## Li₂B₁₀H₁₀ in #181
r2SCAN results
largest component of the Pockels tensor: 0.03 pm/V
maximum n³r: 0.14 pm/V
max. EO figure of merit n³r/εr (εr parallel to the field): 0.03 pm/V

## CsAgCl₂ in #63, hole transport
HSE06 + SOC results
Seebeck coefficient S at T = 300 K and doping concentration 1e+18 cm⁻³: 673 μV/K
Seebeck coefficient S at T = 300 K and doping concentration 1e+19 cm⁻³: 474 μV/K
Seebeck coefficient S at T = 300 K and doping concentration 1e+20 cm⁻³: 276 μV/K
Seebeck coefficient S at T = 300 K and doping concentration 1e+21 cm⁻³: 87 μV/K

## Ca₄Bi₂Te in #122, T = 600 K
r2SCAN+rVV10 results
ω at 50% κph accumulation: 33 cm-1
ω at 90% κph accumulation: 67 cm-1

## Ga₂SiS in #122
r2SCAN results
remark: signs depend on the cell's orientation
clamped-ion electro-optic coefficient r63: 2.88 pm/V
clamped-ion electro-optic coefficient r41: 2.66 pm/V

## AgMg₂AlSe₄ in #121
r2SCAN+rVV10 and r2SCAN results
longitudinal piezoelectric e constant maximised over direction: 0.25 C m⁻²
maximum longitudinal piezoelectric strain coefficient: 5.1 pC/N
maximum shear piezoelectric charge constant: 9.9 pC/N
abs(dh): 0.0 pC/N
max. longitudinal piezo voltage constant g: 76.8 mV m/N
largest electromechanical coupling k_t²: 1.1 %

## KCuTe in #194, T = 300 K
r2SCAN+rVV10 results
cubic force at classical thermal amplitudes (% of harmonic): 26
four-phonon scattering as a percentage of all scattering of heat-carrying phonons: 13
percentage of κ_lat carried by phonon coherences: 2

## VOCl in #59, T = 300 K
r2SCAN+U+rVV10 results
v_median of heat carriers along the axis of largest κ: 3.0 km/s
median lifetime of heat-carrying phonons along the direction of highest thermal conductivity: 9.1 ps

## Li₂TaNbO₆ in #146
r2SCAN results
slope of the VB edge energy vs. temperature at T = 300 K in a fixed cell: 0.48 meV/K
zero-point renormalization of the valence band maximum at fixed lattice parameters: 314 meV
fixed-lattice ΔE_VBM(300 K): 396 meV

## Mg₂ZnO₃ in #164
r2SCAN results
formation energy per atom: -2.5 eV/atom

## Rb₂As₃ in #69, electrons in the conduction band
r2SCAN + SOC results
remark: The undoped crystal's own electrons and holes change the coefficient by 10 μV/K or more up to 10¹⁸ per cm³ at 600 K and up to 10¹⁹ at 900 K, and the second set's often at heavier doping and lower temperature too. Those values, of which some even have their sign reversed, hang on the gap, and on giving electrons and holes the same relaxation time. r2SCAN usually makes a gap too narrow. HSE06 gives these bands a gap of 0.93 eV
Seebeck coefficient S at T = 900 K and doping concentration 1e+18 cm⁻³: 48 μV/K
Seebeck coefficient S at T = 900 K and doping concentration 1e+19 cm⁻³: -363 μV/K
Seebeck coefficient S at T = 900 K and doping concentration 1e+20 cm⁻³: -338 μV/K
Seebeck coefficient S at T = 900 K and doping concentration 1e+21 cm⁻³: -165 μV/K

## LaAg₂BiS₄ in #10, electrons in the conduction band
HSE06 + SOC results
Seebeck coefficient S at T = 900 K and doping concentration 1e+18 cm⁻³: -584 μV/K
Seebeck coefficient S at T = 900 K and doping concentration 1e+19 cm⁻³: -419 μV/K
Seebeck coefficient S at T = 900 K and doping concentration 1e+20 cm⁻³: -229 μV/K
Seebeck coefficient S at T = 900 K and doping concentration 1e+21 cm⁻³: -72 μV/K

## LiMgVO₄ in #63
r2SCAN results
frequency of the most intense IR-active phonon: 862 cm-1
IR intensity of the most intense mode: 954 km/mol
total integrated IR intensity: 4737 km/mol
highest infrared-active longitudinal optical mode frequency: 985 cm-1

## BaCu2SnSe4 in Ama2
r2SCAN+rVV10 results
vibrational free energy F_vib at T = 50 K: 22 meV/atom
vibrational free energy F_vib at T = 100 K: 16 meV/atom
vibrational free energy F_vib at T = 200 K: -10 meV/atom
vibrational free energy F_vib at T = 298 K: -47 meV/atom
vibrational free energy F_vib at T = 600 K: -205 meV/atom
vibrational free energy F_vib at T = 1000 K: -474 meV/atom

## CsSbS6 in P21/c
r2SCAN and r2SCAN+rVV10 results
ε∞: 5.15
ionic dielectric constant: 3.31
refraction index: 2.27
double refraction: 0.304
R (below Eg): 0.151
electronic polarisability: 31.6 Å³ per formula unit

## InAl₄Sb₅ in #44, hole transport
HSE06 + SOC results
Seebeck coefficient S at T = 900 K and doping concentration 1e+18 cm⁻³: 580 μV/K
Seebeck coefficient S at T = 900 K and doping concentration 1e+19 cm⁻³: 384 μV/K
Seebeck coefficient S at T = 900 K and doping concentration 1e+20 cm⁻³: 200 μV/K
Seebeck coefficient S at T = 900 K and doping concentration 1e+21 cm⁻³: 71 μV/K

## MgAl2O4 in Cmcm
r2SCAN results
rms displacement of Mg along the a axis at 298 K: 0.063 Å
RMS atomic displacement (Mg, b axis, 298 K): 0.067 Å
u_rms,∥c(Mg, 298 K): 0.098 Å
rms displacement of Al along the a axis at 298 K: 0.058 Å
RMS atomic displacement (Al, b axis, 298 K): 0.055 Å
u_rms,∥c(Al, 298 K): 0.056 Å